At the r²SCAN level, monoclinic ZnCdTe2 [No. 6] shows a mean distance from the Cd site to its 4 nearest neighbours of 2.824 Å.